Calculated properties

| formula | case | method | remark | Vbi at D = 0 (top electron barrier minus bottom) [V] |
|---|---|---|---|---|
| ferroelectric Pca2_1 Hf0.5Zr0.5O2(001) film sandwiched between W(110) electrodes under short-circuit conditions | 8 cation planes thick, ordered alloy, bcc W strained to fit the film, abrupt single-domain model, polarization counted from cubic fluorite, with 1/2 O added for each outermost cation at its top interface | RPBE on r2SCAN+rVV10 geometries | not checked against measurements; such voltages were far off in lab checks, mostly with the wrong sign | -0.20 |